Simulation summary

Ag1 In1 Se3 Zn1 (space group Cm) / DFT (r2SCAN) / rigidity modulus 18 GPa / elastic modulus 48 GPa